Calculated properties

Crystal	Space group	System	Functional	Remark	Surface energy [J/m2]
AgBiTe (silver bismuth telluride)	C2/m	(20-1) slab	r2SCAN+rVV10	perhaps lowered by a distortion	0.33
Ti3GaC2	P63/mmc	(20-21) surface	DFT-PBEsol	-	2.35
Ba2CaIrO6 (barium calcium iridium oxide)	Fm-3m	(110) slab	DFT-r2SCAN	-	1.14
(001)-oriented intermetallic YPdAg2 surface	I4/mmm	-	DFT-r2SCAN	-	1.19
Ta3V7Si6 (tantalum vanadium silicide)	Cm	(51-2) slab	DFT-r2SCAN	-	2.63
CuMg2IrO6	P1	(001) surface	DFT-r2SCAN	-	0.92
(20-1)-oriented intermetallic Li3LaPd2 surface	C2/m	-	DFT-r2SCAN	-	0.64
Zr5Sn3C (zirconium tin carbide)	P6_3/mcm	(10-10) slab	DFT-r2SCAN	-	1.43
SnGe3	P-4m2	(101) surface	r2SCAN+rVV10	-	1.06
(210)-oriented intermetallic CaMgAg surface	Pnma	-	r2SCAN+rVV10	-	0.84
(11-2)-oriented CdZn15Ge16As8P24 surface	P1	-	DFT-r2SCAN	-	0.87
InSn2As (indium tin arsenide)	I-42d	(114) slab	r2SCAN+rVV10	-	0.65
Mg2Ir5AlB2 (magnesium iridium aluminum boride)	P4/mbm	(310) slab	DFT-r2SCAN	-	2.33
(11-20)-oriented intermetallic CaPd4Ga6 surface	P-6m2	-	DFT-r2SCAN	-	1.02
(10-10)-oriented Nb4SiC3 MAX phase surface	-	-	DFT-r2SCAN	-	1.99
CuIr2O6 (copper iridium oxide)	P321	(11-20) slab	DFT-r2SCAN	-	1.57